[DFT (r2SCAN)] SnLi2Ni5 in I4/mmm (remark: doubtful: it includes the strain energy of another functional's geometry): formation energy = 0.06 eV/atom
[DFT (PBEsol)] Al5Cu2Ni2Ir in P4mm: formation energy = -0.54 eV/atom
[GAM] ZnCu2Sr2O2Se2 in I4/mmm: formation energy = -1.12 eV/atom
[SevenNet-l3i5 (machine-learned potential)] B2 PtTi in Pm-3m: formation energy = -0.85 eV/atom
[DFT (PBEsol)] Al3Mg4AgBa2 in P-4m2: formation energy = -0.09 eV/atom
[DFT (r2SCAN)] Ba2RuPbS6 in P4/mmm: formation energy = -0.95 eV/atom
[DFT (PBEsol)] Ga4SbBi3 in R3m: formation energy = 0.02 eV/atom
[PET-MAD-S 1.6 (machine-learned potential)] InZnY in Imm2: formation energy = -0.59 eV/atom